First-principles data

Crystal & Symmetry & System & Functional & Remark & Result \\
\hline
Cs$_{2}$PdHg$_{2}$Cl$_{8}$ (cesium palladium mercury chloride) & C2/m & - & WC & - & hole mass (harmonic mean over directions) 1.967 m_e \\
AtIBr$_{2}$ & Cmc2$_{1}$ & at 2 GPa & r2SCAN+D3(BJ) & - & hole mass (harmonic mean over directions) 1.125 m_e \\
TiPd2O6 & P-31m & - & PBEsol & doubtful & hole mass (harmonic mean over directions) 1.101 m_e \\
C$_{6}$H$_{18}$SSi$_{2}$ & C2/c & at 6 GPa & EV93 & doubtful & hole mass (harmonic mean over directions) 3.381 m_e \\
ZrO$_{2}$ (zirconium oxide) & P3$_{1}$21 & on the lattice of TiO2 & AM05+U & - & hole mass (harmonic mean over directions) 3.034 m_e \\
BaSrAu2O8 & P1 & - & r2SCAN & doubtful & hole mass (harmonic mean over directions) 2.361 m_e \\
PbZn4S2Te3 & Cm & on the lattice of CdZn4S2Te3 & PBEsol & - & hole mass (harmonic mean over directions) 0.857 m_e \\
Al5B2P2As5 & R3m & +3% biaxial strain in the (0001) plane, other dimensions held & SCAN & - & hole mass (harmonic mean over directions) 0.262 m_e \\
AgAlTiSe4 & I-4 & on the lattice of AgAlSnSe4 & r2SCAN & - & hole mass (harmonic mean over directions) 1.173 m_e \\
rhombohedral GaLaO$_{3}$ & R$\bar{3}$c & +5.4% shear strain between [0001] and [1-100] & PBEsol & - & hole mass (harmonic mean over directions) 1.254 m_e; energy relative to the unstrained cell 7.958 meV/atom; shear stress 4.180 GPa \\
AsCl$_{5}$ & C2/m & at 1 GPa & HSE06+D3 & doubtful & hole mass (harmonic mean over directions) 1.489 m_e \\
YbLaSe$_{2}$S & Cmc2$_{1}$ & +0.75% uniaxial strain along [010] & r2SCAN & 4f levels left out & hole mass (harmonic mean over directions) 0.538 m_e; energy relative to the unstrained cell 0.284 meV/atom; uniaxial stress, positive in tension 0.486 GPa \\